Ga5P2As3 [Imm2]
functional: r2SCAN+D3(BJ)
remark: doubtful: it includes the strain energy of another functional's geometry
E_form: -0.47 eV/atom

InGa2AlO6 [R-3], ε_biax = +1.5% in the (0001) plane
functional: DFT-r2SCAN
atomic volume: 10.7 Å3/atom